Calculated properties

When Hf substituting for Ta (site 3 of 4) in TaNbP2 [Pmm2] (25% Hf) is calculated with optB86b-vdW, the electronic density of states near the Fermi level (within about 0.4 eV) is 0.335 states/eV per atom. When neutral O in an interstitial position in ordered Zr₀.₅Ti₀.₅H₂ [No. 12] (24-atom cell) is calculated with DFT-PBEsol, the electronic density of states near the Fermi level (within about 0.4 eV) is 0.348 states/eV per atom. We ran DFT-PBE on Fe₃O₄ (ferroferric oxide) [No. 141] (remark: not the ground state; doubtful) and found that its electronic density of states near the Fermi level (within about 0.4 eV) is 0.967 states/eV per atom and its electron spin polarization in an energy window around EF is -31.20 %. We ran DFT-r2SCAN on a Li substitutional on Ni (next to 4 Mn and 8 Ni) in MnFeNi₆ [No. 123] (under -2% of biaxial strain in the (001) plane, 16.7% Li) and found that its electronic density of states near the Fermi level (within about 0.4 eV) is 0.515 states/eV per atom, its electron spin polarization in an energy window around EF is -44.04 %, its total magnetization of the cell is 9.811 μB and its maximum site-projected spin moment is 3.688 μB. We ran DFT-PBEsol on an As substitutional on Ge in ordered TiSi₀.₅Ge₀.₅ [No. 187] (25% As) (remark: doubtful: the average over energy may be far from the value at the Fermi level itself, and can even change the other way) and found that its electronic density of states near the Fermi level (within about 0.4 eV) is 0.627 states/eV per atom. When neutral antisite Ir on the W sublattice in IrWO₅ [No. 38] (28-atom cell) is calculated with DFT-PBEsol, the electronic density of states near the Fermi level (within about 0.4 eV) is 0.311 states/eV per atom. When TaMoSe₄ [No. 187] is calculated with SCAN, the electronic density of states near the Fermi level (within about 0.4 eV) is 0.344 states/eV per atom. When Zr₂CO [No. 166] is calculated with DFT-PBE, the electronic density of states near the Fermi level (within about 0.4 eV) is 0.299 states/eV per atom. When a S substitutional on N in TiMoN [No. 15] (1 in 10) is calculated with DFT-PBE, the electronic density of states near the Fermi level (within about 0.4 eV) is 0.557 states/eV per atom. When NbMo₃N₄ [No. 187] is calculated with DFT-r2SCAN, the electronic density of states near the Fermi level (within about 0.4 eV) is 0.336 states/eV per atom. When D019 ZrNi₃ [No. 194] is calculated with AM05, the electronic density of states near the Fermi level (within about 0.4 eV) is 0.357 states/eV per atom. When Si substituting for As in Ga2NAs [R3m] (1 in 7) is calculated with vdW-DF-C09, the electronic density of states near the Fermi level (within about 0.4 eV) is 0.158 states/eV per atom. We ran DFT-r2SCAN on neutral antisite Sn on the Ca sublattice in Ca₂SnGe₂ [No. 127] (30-atom cell) and found that its electronic density of states near the Fermi level (within about 0.4 eV) is 0.381 states/eV per atom. When a neutral In self-interstitial in ordered In₀.₅Ga₀.₅Te [No. 166] (28-atom cell) is calculated with DFT-PBEsol, the electronic density of states near the Fermi level (within about 0.4 eV) is 0.435 states/eV per atom. When ordered IrIn₁.₂₅Ga₀.₇₅ [No. 215] is calculated with DFT-PBEsol, the electronic density of states near the Fermi level (within about 0.4 eV) is 0.441 states/eV per atom. When ordered Hf₀.₂Ti₀.₈N [No. 166] is calculated with r2SCAN+rVV10, the electronic density of states near the Fermi level (within about 0.4 eV) is 0.382 states/eV per atom. When C15 ZrMo₂ is calculated with AM05, the electronic density of states near the Fermi level (within about 0.4 eV) is 0.645 states/eV per atom. When MgAu₂PbSn₂ [No. 160] is calculated with DFT-r2SCAN, the electronic density of states near the Fermi level (within about 0.4 eV) is 0.394 states/eV per atom. We ran DFT (LDA) on ZrWS₄ [No. 187] (remark: doubtful) and found that its electronic density of states near the Fermi level (within about 0.4 eV) is 0.197 states/eV per atom. When a neutral Se monovacancy (next to 1 Mo and 2 Ti) in TiMo₃S₄Se₄ [No. 25] (24-atom cell) is calculated with r2SCAN+rVV10, the electronic density of states near the Fermi level (within about 0.4 eV) is 0.174 states/eV per atom. We ran DFT-PBEsol on a Li substitutional on Cu (7-fold site) in Cu₃Se₂ [No. 8] (1 in 18) and found that its electronic density of states near the Fermi level (within about 0.4 eV) is 0.554 states/eV per atom. When a Sb substitutional on Si (site 4 of 8) in ZrTi₂TaSi₈ [No. 25] (12.5% Sb) is calculated with SCAN, the electronic density of states near the Fermi level (within about 0.4 eV) is 0.438 states/eV per atom. We ran DFT (LDA) on neutral N in an interstitial position in Cu₂Zn [No. 139] (27-atom cell) and found that its electronic density of states near the Fermi level (within about 0.4 eV) is 0.267 states/eV per atom. When B2 cobalt aluminide is calculated with DFT-PBEsol, the electronic density of states near the Fermi level (within about 0.4 eV) is 0.423 states/eV per atom, the Voigt–Reuss–Hill shear modulus is 124.2 GPa, the aggregate Young's modulus Y (VRH) is 307.0 GPa, the second-order elastic constant C11 is 316.2 GPa, the second-order elastic constant C12 is 133.1 GPa and the second-order elastic constant C44 is 152.3 GPa. Experiment gives it a Young's modulus of 300 GPa (B2, 250 K). We ran DFT-PBE on a Nb substitutional on Ta in Ta₂Si (ditantalum silicide) [No. 72] (under -1% of biaxial strain in the (100) plane, 6.25% Nb) and found that its electronic density of states near the Fermi level (within about 0.4 eV) is 0.581 states/eV per atom. When a Ni substitutional on Cr (next to 4 Cr and 4 Si) in Cr₃Si (trichromium silicide) [No. 225] (1 in 24) is calculated with DFT-PBEsol (remark: doubtful), the electronic density of states near the Fermi level (within about 0.4 eV) is 0.889 states/eV per atom, the electron spin polarization in an energy window around EF is -10.78 %, the total magnetization of the cell is 7.632 μB and the maximum site-projected spin moment is 0.931 μB. We ran revPBE on a substitutional Zn impurity in fcc palladium (1 in 27) (remark: doubtful) and found that its electronic density of states near the Fermi level (within about 0.4 eV) is 1.389 states/eV per atom. We ran optB88-vdW on Ti₂Al₅ [No. 166] and found that its electronic density of states near the Fermi level (within about 0.4 eV) is 0.653 states/eV per atom. When a Cl substitutional on Te in a sheet of HfSeTe (8.33% Cl) is calculated with DFT-PBE (remark: doubtful), the electronic density of states near the Fermi level (within about 0.4 eV) is 0.209 states/eV per atom. We ran LAK on a C substitutional on N in ordered Hf₀.₅Ti₀.₅N [No. 164] (25% C) and found that its electronic density of states near the Fermi level (within about 0.4 eV) is 0.268 states/eV per atom. We ran DFT-PBE on a Cl substitutional on Te in InPbTe₂ [No. 166] (25% Cl) (remark: doubtful) and found that its electronic density of states near the Fermi level (within about 0.4 eV) is 0.335 states/eV per atom. We ran DFT-PBEsol on a Nb substitutional on Zr in HfZr₂AlC₄ [No. 47] (12.5% Nb) and found that its electronic density of states near the Fermi level (within about 0.4 eV) is 0.327 states/eV per atom.